{"formula": "Sb1 Sc2(101) slab", "sg": "P4/nmm", "case": "3.7 Å thick film", "xc": "DFT (r2SCAN)", "WF [eV]": 2.30}